First-principles data

revPBE+SOC gives WC-type niobium nitride (biaxially strained by +1.5% in the (11-20) plane) a DOS near E_F (about ±0.2 eV) of 0.099 states/eV per atom.